RPBE//rev-vdW-DF2 gives the reaction Ru(EtCp)(dmpd)* → Ru(dmpd)* + (EtCp)* on Ru(10-15) precovered with 5.9 O per nm² (1.69 nm² cell, dmpd: 2,4-dimethylpentadienyl) (remark: the layer rearranges into a higher form than its reference, and a lower one may exist; the barrier may be far too high, as the path may not begin at the reactant's lowest pose; the search may have missed a lower arrangement of the layer) an activation energy (Ea) relative to the adsorbed reactant state of 2.26 eV.

RPBE//rev-vdW-DF2 predicts that the splitting of surface-bound CH3CH(CH3)OH into surface-bound CH3C(CH3)OH and H on the iridium (111) surface already carrying 1.9 cyclopentadienyl ligands per square nanometer (A = 1.61 nm²) (remark: the layer has a lower arrangement that the search missed; the reactant is unbound in this method, so this means little) has an activation energy (Ea) relative to the adsorbed reactant state of 1.02 eV.